Simulation summary

r²SCAN gives Nd2B5 (space group C2/c, no. 15) a Fermi-level DOS projected onto Nd 5d orbitals (per eV per Nd atom) of 0.54 and a Fermi-level DOS projected onto B 2p orbitals (per eV per B atom) of 0.10.